BEEF-vdW run on monoclinic FeBSi [C2/m, no. 12] (remark: doubtful: it includes the strain energy of another functional's geometry) finished: energy of formation = -0.24 eV/atom
DFT (r2SCAN) run on monoclinic Cu7Sn3 [C2/m, no. 12], +3% [001] uniaxial strain finished: volume = 14.9 Å³/atom